First-principles data

According to DD-PBE0 on HSE06 geometries, C replacing O complexed with Ca replacing Al (C_O–Ca_Al) in sapphire (Al2O3) (charge -1, spin 1, about C1 symmetry, nucleus: Al with 5 O at 1.86 to 2.01 Å and 1 C at 1.94 Å, 1.94 Å from the atom with the most spin) (remark: the isotropic part lacks core polarization) has an isotropic ²⁷Al HFCC of 28.2 MHz and a ²⁷Al anisotropic hyperfine constant b (A∥ = a + 2b) of 5.29 MHz.
According to r2SCAN on HSE06 geometries, Hg replacing Al (Hg_Al) in AlN (charge +1, spin 1, about Cs symmetry, nucleus: Al with 4 N at 1.88 to 1.90 Å, 1.9 Å from the atom with the most spin, mean of 2 alike) (remark: the isotropic part lacks core polarization) has an isotropic ²⁷Al HFCC of -9.27 MHz and a ²⁷Al anisotropic hyperfine constant b (A∥ = a + 2b) of 0.29 MHz.